DFT results

Cr on CdZnTe2(001)
functional: r2SCAN with HSE06 band edges
remark: this method failed a lab check: a barrier's change between two contacts on one III–V crystal; this method failed a lab check: a barrier's change between two nitrides or other such compounds on Si or Ge
barrier height Φ_Bn: 0.624 eV
barrier height Φ_Bp: 0.853 eV

monolayer PtSe2 on Ti(0001)
functional: r2SCAN+rVV10 with HSE06 band edges
remark: the sheet didn't stay whole; this method failed a lab check: a barrier's change between two contacts, against spectra
barrier height Φ_Bn: 1.73 eV
barrier height Φ_Bp: 0.00844 eV